With r2SCAN meta-GGA, we obtain for the (130) surface of Hf5TaGe4 (P4/m) a surface energy γ of 2.2 J/m2.
Calculations on the La₅Ge₃ (11-22) surface (P6₃/mcm) with DFT (PBEsol) yield a surface energy γ of 0.9 J/m2.
Calculations on the TiFe (221) surface (Pm-3m) (without spin polarization) with r2SCAN meta-GGA yield a surface energy γ of 3.2 J/m2.
With r²SCAN+rVV10, we obtain for the Cu₂MgSnTe₄ (112) surface (I-42m) (remark: may be polar) a surface energy γ of 0.5 J/m2.
With r2SCAN meta-GGA, we obtain for the YRhCd₂ (112) surface (Cmcm) a surface energy γ of 1.1 J/m2.
Calculations on the HfRhCu₂ (110) surface (F-43m) with r²SCAN+rVV10 yield a surface energy γ of 2.0 J/m2.
With r2SCAN meta-GGA, we obtain for the Ti₂Cu (105) surface (I4/mmm) a surface energy γ of 2.2 J/m2.
Calculations on the SrMg₅Ge₂ (121) surface (Immm) with r2SCAN meta-GGA yield a surface energy γ of 0.7 J/m2.
With r²SCAN+rVV10, we obtain for the BaAu₂Bi₂ (111) surface (P2₁/m) a surface energy γ of 0.6 J/m2.
With r²SCAN+rVV10, we obtain for the (001) surface of Ag2HgSnTe4 (I-4) a surface energy γ of 0.3 J/m2.
With r²SCAN+rVV10, we obtain for the Mg₅Pd₃ (321) surface (I4/mcm) a surface energy γ of 1.2 J/m2.
With r2SCAN meta-GGA, we obtain for the (0001) surface of Pr2NiIr3 (R-3m) (no spin) a surface energy γ of 1.7 J/m2.
Calculations on the L12 Fe₃Al (111) surface (Pm-3m) with r2SCAN meta-GGA yield a surface energy γ of 2.2 J/m2.
Calculations on the MnFe₃Al₄ (112) surface (I4/mmm) with r2SCAN meta-GGA yield a surface energy γ of 1.9 J/m2.
With r²SCAN+rVV10, we obtain for the (20-1) surface of Y2Hf2N3 (C2/m) a surface energy γ of 2.1 J/m2.
With r2SCAN meta-GGA, we obtain for the Bi₃Cd₅O₁₂ (10-10) surface (P-62m) a surface energy γ of 0.6 J/m2.
Calculations on the La(CN₂)F (100) surface (Cmcm) with r²SCAN+rVV10 yield a surface energy γ of 0.9 J/m2.
Calculations on the Zr₂Si (111) surface (I4/mcm) with DFT (PBEsol) yield a surface energy γ of 2.3 J/m2.
With r²SCAN+rVV10, we obtain for the Bi₃Te₂S₂ (201) surface (C2/m) a surface energy γ of 0.1 J/m2.
With r2SCAN meta-GGA, we obtain for the (211) surface of In3GaP4 (I-42m) a surface energy γ of 0.9 J/m2.
Calculations on the Ti₃B₂ (100) surface (P4/mbm) with r2SCAN meta-GGA yield a surface energy γ of 2.6 J/m2.
With r2SCAN meta-GGA, we obtain for the Zr₆Ru₇Ga₁₇ (331) surface (Fm-3m) a surface energy γ of 1.7 J/m2.
Calculations on the TiV₂O₄ (210) surface (Fd-3m) with r²SCAN+rVV10 yield a surface energy γ of 1.9 J/m2.
With r²SCAN+rVV10, we obtain for the ZrSnO₃ (011) surface (Amm2) (remark: may be polar) a surface energy γ of 2.1 J/m2.
Calculations on the WCr₂ (114) surface (I4/mmm) (without spin polarization) with r2SCAN meta-GGA yield a surface energy γ of 3.6 J/m2.
With r2SCAN meta-GGA, we obtain for the (11-20) surface of Ca3AsP2 (P-62m) a surface energy γ of 0.8 J/m2.
Calculations on the Ni₅Si (112) surface (P4/mmm) with r2SCAN meta-GGA yield a surface energy γ of 2.2 J/m2.
With r²SCAN+rVV10, we obtain for the Y₅Al₃C₄ (310) surface (P4/mbm) a surface energy γ of 1.7 J/m2.
With r2SCAN meta-GGA, we obtain for the AgCu₂PS₄ (010) surface (Pmn2₁) a surface energy γ of 0.2 J/m2.
Calculations on the Hf₃Zr₆O (061) surface (Cmc2₁) with r2SCAN meta-GGA yield a surface energy γ of 1.9 J/m2.
Calculations on the (100) surface of Cu5Zn8 (I-43m) with DFT (PBEsol) yield a surface energy γ of 1.6 J/m2.
Calculations on the (10-1) surface of YAl3N4 (Cm) with r2SCAN meta-GGA yield a surface energy γ of 1.4 J/m2.